Simulation summary

LMBJ predicts that GaInS2 (R3m) (remark: doubtful: the gap is so narrow that the bands may be inverted) has a hole mass (harmonic mean over directions) of 0.304 m_e. r²SCAN gives SrPtCu (P$\bar{6}$m2) a formation energy of -0.55 eV per atom.